Crystal  Case  Functional  Remark  Adsorption energy before reaction (negative if bound) [eV]  Reaction energy (from the separated reactants to the separated products) [eV]  Reaction energy (from the separated reactants to the adsorbed products, before desorption) [eV]  Desorption energy of the gaseous product [eV]
hydroxylated α-cristobalite SiO$_{2}$(101) (single silanols, 4.9 OH/nm²)  reaction Si-O-H* + ZrCl4 → Si-O-ZrCl3* + HCl (next cycle's ligand exchange; following O-H* + SiCl4 → O-SiCl3* + HCl and then O-SiCl3* + H2O → O-SiCl2(OH)* + HCl and then O-SiCl2(OH)* + H2O → O-SiCl(OH)2* + HCl and then O-SiCl(OH)2* + H2O → O-Si(OH)3* + HCl; the grafted Si is bonded to one O of the surface), periodic cell with a 1.63 nm² cross section  HSE06-D3(BJ)//r²SCAN+rVV10 with a ωB97M-V cluster correction  not checked against measurements  -1.66  -0.78  -1.07  0.29